* PtSnTa2Se8 (P3m1): HSE06 hybrid DFT theoretical band gap 0.00 eV
* trigonal Zr$_{2}$MoN$_{3}$ (P$\bar{3}$m1): PET-MAD-S 1.6 (machine-learned potential) mean atomic volume 11.5 Å³ per atom